Computed values

AlSb2PTe5 (#164), 0% unlike-species pairs, P-3m1 ordering
functional: r2SCAN+rVV10
density of states within about 0.4 eV of the Fermi energy: 0.447 states/eV per atom

BiFePbBaO6 (#216), spin polarization neglected
functional: r²SCAN
remark: doubtful
density of states within about 0.4 eV of the Fermi energy: 0.862 states/eV per atom

HgLiC12 (#191), constrained to the LiZnC12 lattice
functional: GGA-PBE
remark: doubtful: it relaxed to a cell whose proportions differ from the given one's by over 8%
density of states within about 0.4 eV of the Fermi energy: 0.134 states/eV per atom

klockmannite CuSe (#194)
functional: r²SCAN
density of states within about 0.4 eV of the Fermi energy: 0.327 states/eV per atom

In2CO3 (#193)
functional: r²SCAN
density of states within about 0.4 eV of the Fermi energy: 0.075 states/eV per atom

Re2KS6 (#227), at 8 GPa
functional: optB88-vdW
density of states within about 0.4 eV of the Fermi energy: 0.804 states/eV per atom

GaMg14Ba (#38), (010) in-plane biaxial strain of +1%
functional: r²SCAN
density of states within about 0.4 eV of the Fermi energy: 0.454 states/eV per atom
strain energy per atom: 0.774 meV per atom
average in-plane stress (tensile positive): 0.484 GPa

Ti6CN5 (#10)
functional: LAK
density of states within about 0.4 eV of the Fermi energy: 0.377 states/eV per atom

PtFe2Ru (#123), -0.8% strain applied along the [110] axis
functional: GGA-PBEsol
density of states within about 0.4 eV of the Fermi energy: 1.063 states/eV per atom
largest local spin magnetic moment μ_spin: 2.477 Bohr magnetons
strain energy per atom: 0.866 meV per atom
applied uniaxial stress (σ > 0 for tension): -2.371 GPa

Nb3Na2S6 (#155), +1% strain applied along the [0001] axis
functional: GGA-PBEsol
remark: doubtful
density of states within about 0.4 eV of the Fermi energy: 0.300 states/eV per atom

rutile WO2 (#136)
functional: r²SCAN
remark: doubtful
density of states within about 0.4 eV of the Fermi energy: 0.243 states/eV per atom

Co4Li3O4F3 (#139), (001) in-plane biaxial strain of -2%
functional: GGA-PBE
remark: doubtful
density of states within about 0.4 eV of the Fermi energy: 0.784 states/eV per atom
electron spin polarization in an energy window around EF: -77.85 %

Ni2Co3Si10 (#166)
functional: r2SCAN+rVV10
density of states within about 0.4 eV of the Fermi energy: 0.211 states/eV per atom

MgMn2S4 (Fd-3m), -4.5% uniaxial strain along [110], other dimensions held
functional: LDA
density of states within about 0.4 eV of the Fermi energy: 0.622 states/eV per atom
electron spin polarization in an energy window around EF: -88.16 %
largest local spin magnetic moment μ_spin: 1.928 Bohr magnetons
strain energy per atom: 16.63 meV per atom
applied uniaxial stress (σ > 0 for tension): -7.147 GPa

V3TaO8 (#47)
functional: LDA
density of states within about 0.4 eV of the Fermi energy: 0.569 states/eV per atom
electron spin polarization in an energy window around EF: 86.88 %
largest local spin magnetic moment μ_spin: 1.314 Bohr magnetons

SnCu4SiO8 (#10)
functional: LDA
density of states within about 0.4 eV of the Fermi energy: 0.554 states/eV per atom

Bi3Ba4 (#220)
functional: r2SCAN+rVV10
remark: doubtful
density of states within about 0.4 eV of the Fermi energy: 0.626 states/eV per atom

Co9PtFeMn (#156), (0001) in-plane biaxial strain of +1%
functional: GGA-PBE
density of states within about 0.4 eV of the Fermi energy: 1.270 states/eV per atom
electron spin polarization in an energy window around EF: -50.78 %
largest local spin magnetic moment μ_spin: 3.072 Bohr magnetons
strain energy per atom: 2.653 meV per atom
average in-plane stress (tensile positive): 3.684 GPa

Co4NbTa (#166), (0001) in-plane biaxial strain of +1.5%
functional: GGA-PBEsol
density of states within about 0.4 eV of the Fermi energy: 1.497 states/eV per atom
electron spin polarization in an energy window around EF: -7.04 %
largest local spin magnetic moment μ_spin: 0.320 Bohr magnetons
average in-plane stress (tensile positive): 7.143 GPa

Zr5TiN6 (C2/m), +3% uniaxial strain along [001]
functional: GGA-PBEsol
density of states within about 0.4 eV of the Fermi energy: 0.361 states/eV per atom
strain energy per atom: 10.96 meV per atom
applied uniaxial stress (σ > 0 for tension): 10.47 GPa

Ga2Rh5As (#55), (100) in-plane biaxial strain of +1.5%
functional: GGA-PBE
density of states within about 0.4 eV of the Fermi energy: 0.540 states/eV per atom

Zr3Al3C5 (P63/mmc), at 6 GPa
functional: r²SCAN
density of states within about 0.4 eV of the Fermi energy: 0.084 states/eV per atom

MoTi3Se8 (#187), constrained to the W3MoSe8 lattice
functional: rVV10
density of states within about 0.4 eV of the Fermi energy: 0.416 states/eV per atom

NiCoRu2Si8 (#99), at 12 GPa
functional: GGA-PBEsol
density of states within about 0.4 eV of the Fermi energy: 0.376 states/eV per atom

Ga8CoY2 (#123), -2% strain applied along the [001] axis
functional: GGA-PBE
density of states within about 0.4 eV of the Fermi energy: 0.366 states/eV per atom
strain energy per atom: 2.845 meV per atom
applied uniaxial stress (σ > 0 for tension): -2.482 GPa

H2PbFe2As2O10 (#12), (100) in-plane biaxial strain of -2%
functional: GGA-PBE
remark: doubtful
density of states within about 0.4 eV of the Fermi energy: 0.271 states/eV per atom
strain energy per atom: 4.767 meV per atom

Ti2Pb3S7 (#139), constrained to the Pb3Zr2S7 lattice
functional: LDA
density of states within about 0.4 eV of the Fermi energy: 0.266 states/eV per atom

SnGe3 (#8)
functional: PBE+SOC
density of states within about 0.4 eV of the Fermi energy: 0.086 states/eV per atom

Cu5W (#182), [1-100]–[11-20] shear strain: +5.4%
functional: r²SCAN
density of states within about 0.4 eV of the Fermi energy: 0.615 states/eV per atom
strain energy per atom: 6.601 meV per atom
shear stress τ: 3.071 GPa

CdMn5Te (#123)
functional: r²SCAN
density of states within about 0.4 eV of the Fermi energy: 0.736 states/eV per atom
largest local spin magnetic moment μ_spin: 3.806 Bohr magnetons

ZnAuMn2 (#123)
functional: RPBE
density of states within about 0.4 eV of the Fermi energy: 0.637 states/eV per atom
largest local spin magnetic moment μ_spin: 3.887 Bohr magnetons

Ni2PdZrSi4 (#6), (001) in-plane biaxial strain of +4.5%
functional: GGA-PBEsol
density of states within about 0.4 eV of the Fermi energy: 0.438 states/eV per atom
strain energy per atom: 18.46 meV per atom
average in-plane stress (tensile positive): 5.183 GPa